Calculated properties

Crystal; Symmetry; Case; Theory; Remark; Result; experimental value
Zn2AuInS4; R-3m; S vacancy; the study of a defect in DD-RSH-CAM (with r2SCAN's lattice and size correction); -; defect's acceptor level by DD-RSH-CAM, above the valence-band top 3.21 eV; -
CoGaAl2O6; Pc; interstitial fluorine atom; the study of a defect (r2SCAN, against HSE06's band edges); -; "defect's formation energy in mid-gap, under the growth that favours it 4.63 eV; mid-gap cost of interstitial F from its element 1.84 eV"; -
PtTi8As4Te8; R-3m; -; DFT-r2SCAN; -; net magnetic moment 0.00 μB per atom; -
Ga4Hf3O12; C2/m; -; DFT-r2SCAN; -; "shear modulus 78 GPa; Young's modulus 205 GPa"; -
Ca9CdO10; Cmmm; gap: HSE06, wavelength: 589, thickness: 500; r2SCAN with independent particles and HSE06's gap, where absorption reaches 1 per μm; by direct transitions alone, 0.66 eV above the indirect gap; photon energy at which absorption reaches 1 per μm 4.46 eV; -
K2Ba10Si4O18(O2); P4/m; -; DFT-r2SCAN; -; net magnetic moment 0.00 μB per atom; -
Ag2GeSeS2; Cmc21; -; DFT-r2SCAN; -; "binding energy of a hydrogen-like donor 17.3 meV; orbital radius of a hydrogen-like donor 38.0 Å; static permittivity that screens a point charge 11.0"; -
ZrPt5Al; P4/mmm; (112) slab; DFT-r2SCAN; -; surface energy 1.95 J/m²; -
NaSc6RuI12; R-3; -; r2SCAN+rVV10; -; "largest atomic moment 0.25 μB; magnetisation 0.00 T"; -
Ag12Mo4O17; P-4; -; r2SCAN+U; -; formation energy -1.00 eV per atom; -
BaTh2W6Si6C3; Cmmm; -; DFT-r2SCAN; -; "density 10.74 g/cm³; energy above competing phases 70 meV/atom; cohesive energy 6.58 eV/atom; states at Fermi level 0.34 per eV per atom"; -
TiGe3O8; C2/m; -; DFT-r2SCAN; -; net magnetic moment 0.00 μB per atom; -
NaAu (sodium auride); P213; -; DFT-r2SCAN; -; volume 21.3 Å³ per atom; -
TaW2; P-3m1; (21-30) surface; DFT-r2SCAN; -; work function 4.58 eV; -
LiBaCuS2; Fddd; -; DFT-r2SCAN; -; volume 19.6 Å³ per atom; -
As2S3 (arsenic trisulfide); R-3m; -; vdW-DF-cx; -; formation energy -0.14 eV per atom; As2S3 (phase not stated): formation enthalpy -20 kcal/mol (298 K)
ScGaTe3; R3m; -; DFT-HSE06; -; calculated band gap 0.67 eV; -
Ca3Zn3Al10Te20; P1; -; DFT-r2SCAN; -; net magnetic moment 0.00 μB per atom; -
CaMnF4; P21/c; -; DFT-PBEsol; -; "largest atomic moment 4.05 μB; magnetisation 0.00 T; lead of parallel spins over the best other order -24 meV per magnetic atom"; -
TiWB2; Cmcm; -; DFT-r2SCAN; -; calculated band gap 0.00 eV; -
PdAu6In; I4/mmm; -; DFT-r2SCAN; -; net magnetic moment 0.00 μB per atom; -
Mn17Ge3As4; P4mm; -; DFT-r2SCAN; -; calculated band gap 0.00 eV; -
Sr2BiRuO6; C2/m; -; DFT-HSE06; -; calculated band gap 1.28 eV; -
chalcopyrite BeSiAs2; I-42d; -; an optimally tuned hybrid (PBE-based, with a spin-orbit correction); -; calculated excess of the least direct gap over the band gap, by the optimally tuned hybrid 0.02 eV; -
KLiPt3Zn2Ga3; P4/nmm; -; r2SCAN+rVV10; -; formation energy -0.53 eV per atom; -
Hf4Ir2Pd2Sn2SbAs; R3m; -; DFT-r2SCAN; -; "density 11.79 g/cm³; energy above competing phases 31 meV/atom; cohesive energy 5.87 eV/atom"; -
KCaLaF6; Cmcm; -; DFT-r2SCAN; -; "density 3.91 g/cm³; energy above competing phases 40 meV/atom; cohesive energy 5.41 eV/atom"; -
TiRu2OsAl2; P-3m1; -; RPBE; −1.80 eV on another face; adsorption energy of O by RPBE -1.31 eV; -
Li4Pt21Cu14; C2/m; -; DFT-r2SCAN; -; formation energy -0.26 eV per atom; -
LaY3O6; R3; -; an estimate of Ce³⁺'s light (r2SCAN+U ΔSCF and a learned potential's force constants, scaled to measurement); -; estimated energy of Ce³⁺'s 5d-4f emission 2.46 eV; -
CrNi23Sn8; Amm2; -; DFT-r2SCAN; -; volume 12.7 Å³ per atom; -
CoSn3; Cmmm; -; DFT-r2SCAN; -; "largest atomic moment 1.29 μB; magnetisation 0.18 T; size of the spin polarisation at Fermi level 9 %; lead of parallel spins over the best other order 11 meV per magnetic atom"; -